DFT results

Compound  Space group  Case  Functional  Remark  EA [eV]
Bi3PS3  P21/m  (010) surface, 8.1 Å film  hybrid DFT (HSE06)  -  4.15
Y2ScAlO6(11-20)  R-3, rhombohedral  5.5 Å thick film  DFT (PBEsol)  -  2.40
Ga3N2P(100)  Imm2, orthorhombic  8.5 Å thick film  DFT (PBEsol)  -  4.07
BaSrMgAs2(100)  Cmc2_1, orthorhombic  9.0 Å thick film  DFT (r2SCAN)  -  2.59
Na2H6PtO6  P-3, trigonal  isolated sheet, 2-layer-thick film  HSE06+D3  -  1.08
Pb5SSe2Te2  I4mm  (010) surface, 9.3 Å film  DFT (r2SCAN)  -  3.63
Mo2RuTe4(100)  P-1, triclinic  13.8 Å thick film  DFT (r2SCAN)  -  4.41
In4SeS3  -  isolated sheet  DFT (r2SCAN)  doubtful  4.30
La2Se3(0001)  R-3c, rhombohedral  9.8 Å thick film  DFT (PBEsol)  -  4.51
InGaN2  -  thin film exposing the (100) face, ~8 Å slab cut parallel to {11-20} of the hexagonal parent structure, with Al occupying the outermost In sites  HISS  -  3.82
Cu2SiS3(100)  Cmc2_1, orthorhombic  10.8 Å thick film  hybrid DFT (HSE06)  -  3.14
In2Te3(0001)  R-3c, rhombohedral  10.0 Å thick film  hybrid DFT (HSE06)  doubtful: this k-mesh is coarse for a metal  5.23
K2VBr6(001)  C2/m, monoclinic  11.8 Å thick film  r²SCAN+D3(BJ)-ATM  -  5.52
Sc4C2SSe  P-6m2  (11-20) surface, 8.6 Å film  r²SCAN+SOC  -  3.82
Ge3Si  P21/m  (001) surface, 13.0 Å film, hydrogen-capped  DFT (LDA)  -  3.94
Hf2PtNiSi2(11-20)  R3m, rhombohedral  8.3 Å thick film  DFT (r2SCAN)  -  3.90
MgTiO3(100)  P-1, triclinic  10.0 Å thick film  WC  -  1.89
LiMnF4(010)  P2_1/c, monoclinic  9.3 Å thick film  HSEsol  -  5.18
MoZnInF6(11-20)  P312, trigonal  11.0 Å thick film  N12  -  3.50
Ga2AlP3(100)  C2, monoclinic  17.3 Å thick film  DFT (r2SCAN)  -  4.23
InGa2P2Sb(010)  Cm, monoclinic  8.2 Å thick film  DFT (r2SCAN)  -  3.93
Tl2Se5  -  thin film exposing the (010) face, ~12 Å thick, outermost Se replaced by Te  hybrid DFT (HSE06)  -  4.10
HfTiS2Se2  Pm, monoclinic  isolated sheet, 1 monolayer  DFT (LDA)  doubtful  5.70
CaMnCl4  P2/m  sheet, 2 layers  r²SCAN+rVV10  -  3.70
RbLaSe2  R-3m  (11-20) surface, 13.2 Å film  DFT (PBEsol)  -  2.29
FrKCl2  R-3m  (11-20) surface, 9.3 Å film  HLE16  -  1.42
Sb2SeTe2  P2/m, monoclinic  isolated sheet, 1 monolayer  HSE06+D3  -  4.44
Sr2CrN3(001)  P-1, triclinic  12.1 Å thick film  hybrid DFT (HSE06)  -  1.64
SrHOBr  C2/m  (010) surface, 4.2 Å film  DFT (PBEsol)  -  1.73
Li2O(001)  P4_2/mnm, tetragonal  9.2 Å thick film  HISS  -  1.24
Hg5SeTe4(010)  Cm, monoclinic  6.8 Å thick film  DFT (PBEsol)  -  4.24
MgF2  Pbcn  (010) surface, 5.6 Å film  DFT (PBEsol)  -  2.30